First-principles data

zircon-type hafnium silicate, Sn dopant on a Hf site (Sn_Hf); r2SCAN; Bader charge of the Sn atom (defect charge 0): 2.70 e; Bader charge of the Sn atom (defect charge -2): 1.60 e
orthorhombic yttrium fluoride (space group Pnma), Sn dopant on an Y site (Sn_Y); r2SCAN; Bader charge of the Sn atom (defect charge +1): 2.87 e; Bader charge of the Sn atom (defect charge -1): 1.71 e; Bader charge of the Sn atom (defect charge -2): 1.06 e; Bader charge of the Sn atom (defect charge -3): 0.65 e
SnF4(001), top Sn atom (originally bonded to 6 F) carrying 1 TMEDA (TMEDA = tetramethylethylenediamine), 1.65 nm² cell; r2SCAN+rVV10; Bader charge of the Sn atom: 2.67 e; total Bader charge of the ligands: 0.51 e; outward displacement of the Sn atom: 0.25 Å; length of the Sn atom's shortest bond to the surface: 2.10 Å; number of the Sn atom's remaining bonds to the surface: 5
zinc-blende GeSi (space group F-43m), Sn on Si's site; r2SCAN; Bader charge of the Sn atom (defect charge 0): 0.34 e
rhombohedral yttrium oxyfluoride (space group R-3m), Sn dopant on an Y site (Sn_Y); r2SCAN; Bader charge of the Sn atom (defect charge +1): 2.55 e; Bader charge of the Sn atom (defect charge -1): 1.50 e
SnO2 (rutile, P4₂/mnm, clean (110) surface), top Sn atom (originally bonded to 5 O) carrying 1 CH3COO (the surface has 1 H on its O atoms), 1.29 nm² cell; r2SCAN+rVV10 (remark: sensitive to the slab's thickness); Bader charge of the Sn atom: 2.62 e; total Bader charge of the ligands: -0.64 e; outward displacement of the Sn atom: 0.12 Å; length of the Sn atom's shortest bond to the surface: 2.05 Å; number of the Sn atom's remaining bonds to the surface: 5
indium antimonide, Sn dopant on a Sb site (Sn_Sb); r2SCAN+rVV10; Bader charge of the Sn atom (defect charge 0): -0.21 e; Bader charge of the Sn atom (defect charge -1): -0.24 e
AlSb (space group F-43m), Sn on Al's site; r2SCAN+rVV10; Bader charge of the Sn atom (defect charge +1): 0.41 e